Calculated properties

DFT-r2SCAN gives LiAgPuF6 [#163] a net spin moment of 0.44 μ_B/atom.
r2SCAN+rVV10 gives K3Ce3PuSe8 [R-3m] a net spin moment of 0.47 μ_B/atom.
r2SCAN+U+rVV10 predicts that Mg2NiBr6 [#12] has a net spin moment of 0.00 μ_B/atom.
r2SCAN+rVV10 predicts that Ba3FeS5 [#62] has a net spin moment of 0.44 μ_B/atom.
DFT-r2SCAN predicts that KSrZn2F8 [#82] has a net spin moment of 0.08 μ_B/atom.
r2SCAN+rVV10 gives IrV2S6 [P-1] a net spin moment of 0.00 μ_B/atom.
DFT-r2SCAN predicts that Ca8Cr3N8 [#12] has a net spin moment of 0.00 μ_B/atom.
DFT-r2SCAN gives Eu2GeS4 [P21] a net spin moment of 2.00 μ_B/atom.
DFT-r2SCAN gives HfFe4Sb [F-43m] a net spin moment of 1.51 μ_B/atom.
r2SCAN+U gives defect pyrochlore CsFe2F6 [#62] a net spin moment of 0.00 μ_B/atom.
DFT-r2SCAN predicts that MnTh3N6 [#36] has a net spin moment of 0.10 μ_B/atom.
DFT-r2SCAN gives ScMnB4 [#55] a net spin moment of 0.00 μ_B/atom.
r2SCAN+U+rVV10 gives CrBrCl [#8] a net spin moment of 0.00 μ_B/atom.
DFT-r2SCAN predicts that Gd3Pt4 [#148] has a net spin moment of 3.06 μ_B/atom.
DFT-r2SCAN predicts that Cr2MnZnN [#38] has a net spin moment of 0.00 μ_B/atom.
DFT-r2SCAN predicts that V5Mo5Si6 [#38] has a net spin moment of 0.00 μ_B/atom.
DFT-r2SCAN gives Ni2RhS4 [#74] a net spin moment of 0.04 μ_B/atom.
r2SCAN+rVV10 gives La4GeBiN [Cmcm] a net spin moment of 0.19 μ_B/atom.
DFT-r2SCAN predicts that Hf6FeCo [#38] has a net spin moment of 0.00 μ_B/atom.
DFT-r2SCAN gives SrNiRhSb2 [#129] a net spin moment of 0.07 μ_B/atom.
DFT-r2SCAN predicts that Mg2PuN3 [#62] has a net spin moment of 0.00 μ_B/atom.
DFT-r2SCAN gives Ti6VGa [Amm2] a net spin moment of 0.00 μ_B/atom.
r2SCAN+U gives LiMnCr2F8 [Cmm2] a net spin moment of 0.17 μ_B/atom.
DFT-r2SCAN predicts that Ti8Sn [#139] has a net spin moment of 0.00 μ_B/atom.
DFT-r2SCAN predicts that MgZrAu [#189] has a net spin moment of 0.00 μ_B/atom.
DFT-r2SCAN gives Sr2NiPt4Sn3 [#115] a net spin moment of 0.00 μ_B/atom.
DFT-r2SCAN predicts that Li4Ce3ZrSe8 [#166] has a net spin moment of 0.25 μ_B/atom.
DFT-r2SCAN predicts that VIrPtZn [#99] has a net spin moment of 0.00 μ_B/atom.
DFT-r2SCAN predicts that C36 Laves phase MgNi2 has a net spin moment of 0.18 μ_B/atom.
r2SCAN+rVV10 gives Na3PdBr6 [R-3] a net spin moment of 0.10 μ_B/atom.
DFT-r2SCAN predicts that ScHfFe4 [F-43m] has a net spin moment of 1.17 μ_B/atom.
DFT-r2SCAN gives Fe14ZnGa [#65] a net spin moment of 2.27 μ_B/atom.